Computed values

Task: estimate the N12 result for a (100) slab of tetragonal lanthanum diantimonide [P4/nmm, #129] (9.0 Å film).
Answer: E_surf 0.57 J m⁻²

Task: estimate the r²SCAN result for Sn substituting for Sb in a sheet of Bi2Ga2Sb2Te9 (1 in 4).
Answer: unit-cell edge length a 4.247 Å, thickness d from the bottommost to the topmost atom 7.999 Å, mean distance between the dopant and its 6 nearest neighbours 3.110 Å and areal strain based on area per atom -0.340 %

Task: estimate the HSE06+D3 result for an atomically thin sheet of monoclinic BrI3Mg2 [Pm, #6] (2 layers).
Answer: E_vac − E_CBM 2.40 eV

Task: estimate the GGA-PBEsol result for a (010) slab of monoclinic F6Mn2Sr [C2/m, #12] (6.1 Å film) (remark: not the ground state).
Answer: magnetic moment 1.11 μB/atom

Task: estimate the HSE result for a neutral Co antisite on the Rh site in cubic Co4NbRh [F-43m, #216] (24-atom cell, from the pure elements) (remark: doubtful: it includes the strain energy of another functional's geometry).
Answer: ΔEf 0.28 eV

Q: What does r²SCAN give for trigonal NiSb2Ti3Zr3 [P31m, #157]?
A: The near-Fermi-level density of states (DOS, window half-width ≈ 0.4 eV) is 0.896 states/eV per atom.

Task: estimate the r²SCAN result for rhombohedral Te3V2 [R-3, #148] (remark: not the ground state).
Answer: magnetic moment 0.82 μB/atom

Q: What does GAM give for a (010) slab of monoclinic Cu5Rh [C2/m, #12] (5.4 Å film)?
A: The theoretical VBM–CBM gap is 0.00 eV.

Q: What does HSE give for a neutral Sr vacancy defect in orthorhombic CaCuGe2SiSr [Fmmm, #69] (24-atom cell, from the pure elements) (remark: doubtful: it includes the strain energy of another functional's geometry)?
A: The ΔEf is 3.47 eV.

Q: What does HISS give for the (100) surface of In3Al2P2As3 [Imm2] (6.2 Å film)?
A: The theoretical VBM–CBM gap is 1.17 eV.

Task: estimate the HSE06+D3 result for an atomically thin sheet of trigonal boron monoselenide [P-3m1, #164] (2 layers).
Answer: E_vac − E_CBM 2.50 eV

Q: What does DFT-LDA give for trigonal Al6Cu3Ru [P3m1, #156]?
A: The near-Fermi-level density of states (DOS, window half-width ≈ 0.4 eV) is 0.221 states/eV per atom.

Task: estimate the GGA-PBEsol result for orthorhombic Cu2YZn [Pnma, #62] (remark: without LO-TO splitting).
Answer: ω_max(Γ) 219 cm-1

Task: estimate the PET-OMAD-S (machine-learned potential) result for Nb2Zr2B3 [C2/m].
Answer: Debye temperature derived from elastic moduli 507.2 K

Task: estimate the r²SCAN result for a neutral Ga-on-Zr antisite in Zr2Pt2GaAl [P-6m2] (36-atom cell).
Answer: mean outward NN displacement Δr around the defect -0.055 Å and largest atomic shift in the host crystal 0.239 Å

Q: What does r²SCAN give for a neutral Ti vacancy defect (3-fold site) in rhombohedral CN4Ti8 [R-3m, #166] (26-atom cell, from the pure elements)?
A: The ΔEf is 2.80 eV.

Task: estimate the r²SCAN result for Al substituting for B in CaYB2O6 [R-3] (1 in 8).
Answer: unit-cell edge length a 4.959 Å, c-axis lattice parameter 16.68 Å, mean distance between the dopant and its 3 nearest neighbours 1.841 Å and volume change per atom -3.929 %

Task: estimate the r²SCAN result for a neutral La antisite on the Ag site (6-fold site) in trigonal Ag3LaSb2 [P-3m1, #164] (36-atom cell) (remark: doubtful: the moment doesn't fit the electron count, so bands are partly filled on this k-mesh).
Answer: total spin moment ms of the cell 0.896 μB and highest spin magnetic moment among all atomic sites 0.190 μB

Q: What does vdW-DF-cx give for Zn substituting for vanadium in kagome-staircase nickel orthovanadate (1 in 4) (remark: doubtful: it includes the strain energy of another functional's geometry)?
A: The ΔE_sub is 5.37 eV.

Q: What does r²SCAN+D4 give for Ba3AgSb2O9 [P-3m1] (remark: doubtful: a missing or small moment may come from starting with too little spin, or none)?
A: The near-Fermi-level density of states (DOS, window half-width ≈ 0.4 eV) is 0.205 states/eV per atom.

Q: What does GGA-PBEsol give for a (100) slab of monoclinic Ge4Si [C2/m, #12] (17.2 Å film, hydrogen-capped)?
A: The E_vac − E_CBM is 3.77 eV.

Task: estimate the BEEF-vdW result for a neutral Ga interstitial in SrAg3Ga [I4mm] (25-atom cell, from the pure elements) (remark: doubtful: it includes the strain energy of another functional's geometry).
Answer: ΔEf 0.88 eV

Task: estimate the GGA-PBEsol result for the (101) surface of La3Ta2N6 [I4/mmm] (11.9 Å film).
Answer: near-Fermi-level density of states (DOS, window half-width ≈ 0.2 eV) 0.177 states/eV per atom

Q: What does OFR2 give for a neutral O vacancy in SrMnAsO6 [P312] (27-atom cell, from the pure elements) (remark: doubtful: it includes the strain energy of another functional's geometry)?
A: The ΔEf is 0.50 eV.